DFT results

compound; symmetry; case; theory; remark; result
Al1 Nb5; C2/m, No. 12; Cd at the Al position, substitution level 1/4; optB88-vdW; -; near-Fermi-level density of states (DOS, window half-width ≈ 0.4 eV) 0.943 states/eV per atom
Y9In3O2; P-3m1; neutral Y vacancy (14-fold site), 28-atom cell; vdW-DF-cx; -; near-Fermi-level density of states (DOS, window half-width ≈ 0.4 eV) 0.801 states/eV per atom
Fe1 Ni1 Pd1; I4mm, No. 107; -; GGA-PBEsol; -; "near-Fermi-level density of states (DOS, window half-width ≈ 0.2 eV) 0.761 states/eV per atom; average electron speed at the Fermi level 4.020 10⁵ m/s; degree of spin polarisation around EF -53.66 %; GH 86.49 GPa; polycrystalline Young's modulus (Hill) 227.6 GPa; c11 344.9 GPa"
Mg2 Pd1 Sc2; I4/mmm, No. 139; neutral Mg-on-Pd antisite, 25-atom cell, chemical potentials of the pure elements; rMS-RPBEl; doubtful: it includes the strain energy of another functional's geometry; formation energy E_f 2.01 eV
Ag2 Ti3; I4/mmm, No. 139; neutral Ti-on-Ag antisite, 25-atom cell, Ag-rich growth conditions; GGA-PBEsol; -; formation energy E_f 0.78 eV
Cd3 Hg2 S1 Te4; R3m, No. 160; -; r2SCAN meta-GGA; -; "calculated energy separation between the highest filled and lowest empty states 0.200 eV; calculated width of the largest electronic gap close to EF 0.203 eV"
Fe5CoPt2; I4/mmm; neutral Co vacancy, 32-atom cell, from the pure elements; PET-OMat-S (machine-learned potential); -; formation energy E_f 1.50 eV
Bi2 Cs4 O5; Cm, No. 8; -; SCAN+rVV10; doubtful; hole eff. mass (directional harmonic avg.) 3.910 mₑ
Ca2Mg6Y; P6/mmm; -; DFT-LDA; doubtful; near-Fermi-level density of states (DOS, window half-width ≈ 0.2 eV) 0.799 states/eV per atom
Al1 Ir4; I4/m, No. 87; (0 0 1) surface, 9.6 Å thick film; optPBE-vdW; -; work function φ 5.42 eV
Pt2 Rh1 Zn3; P4/mmm, No. 123; (1 0 1) surface, 11.4 Å thick film; GGA-PBEsol; -; surface energy γ 2.09 J/m²
Au1 In3 Ni2 Y3; P-62m, No. 189; (10-10) surface, 13.0 Å thick film; vdW-DF2; doubtful; near-Fermi-level density of states (DOS, window half-width ≈ 0.2 eV) 0.799 states/eV per atom
Ge2 La3 Ni3; Cmcm, No. 63; -; HSE06 hybrid DFT; -; calculated electronic band gap 0.00 eV
As3 P1 Se6; Cm, No. 8; -; rev-vdW-DF2; doubtful; hole eff. mass (directional harmonic avg.) 0.249 mₑ
Cd1 Cs1 F5 K2; Immm, No. 71; -; GGA-PBEsol; -; average volume per atom 19.3 Å3/atom
La1 O2; C2/m, No. 12; (0 1 0) surface, 10.2 Å thick film; HSE06 hybrid DFT; -; "⟨dNN⟩ 2.028 Å; slab thickness d between the centres of the outermost atoms 8.107 Å; minimum distance between any two atoms 1.457 Å"
Br4 Cs2 I2 Tc1; I4/mmm, No. 139; (1 0 0) surface, 7.8 Å thick film; r2SCAN meta-GGA; -; surface energy γ 0.12 J/m²
Cl6 K1 Rb2 Rh1; P-3m1, No. 164; (10-10) surface, 12.1 Å thick film; HSE06 hybrid DFT; -; ionisation energy 6.43 eV
As5 In7 Sb2; Immm, No. 71; neutral vacant In site (site 3 of 4), 28-atom supercell; GGA-PBEsol; -; near-Fermi-level density of states (DOS, window half-width ≈ 0.4 eV) 0.578 states/eV per atom
Co3 Cu1 Ge4 Y2; P-4m2, No. 115; neutral vacant Co site (5-fold site), 30-atom supercell; GGA-PBEsol; -; "near-Fermi-level density of states (DOS, window half-width ≈ 0.4 eV) 0.714 states/eV per atom; degree of spin polarisation around EF -9.22 %; maximum atom-resolved spin moment 0.721 Bohr magnetons"
rock-salt ScSe; Fm-3m; (110) surface, 9.5 Å film; GGA-PBEsol; -; near-Fermi-level density of states (DOS, window half-width ≈ 0.2 eV) 0.737 states/eV per atom
MoFeIr6; P4/mmm; neutral Fe-on-Ir antisite (next to 2 Fe, 8 Ir and 2 Mo), 32-atom cell; r²SCAN+rVV10; not the ground state; "near-Fermi-level density of states (DOS, window half-width ≈ 0.4 eV) 0.696 states/eV per atom; degree of spin polarisation around EF 11.33 %; net spin magnetisation per cell 18.54 Bohr magnetons; maximum atom-resolved spin moment 3.379 Bohr magnetons"
Hf1 Se3 Ta1 Te1; P3m1, No. 156; I at the Te position, substitution level 1/4; r²SCAN+rVV10+SOC; -; substitutional energy -0.70 eV
BeO; P63/m; (0001) surface, 4.1 Å film; GGA-PBEsol; -; ionisation energy 7.22 eV